Formula	Symmetry	Case	Method	Remark	Spin magnetic moment μS on the samarium atom [Bohr magnetons]	measured
rocksalt SmTe	Fm-3m	4f electrons in the valence	r²SCAN0	-	5.95	-
α-Sm	R-3m	-	r²SCAN+D3	4f moments left out	0.20	ordered moment = 0.1 μB (rhombohedral, for Sm)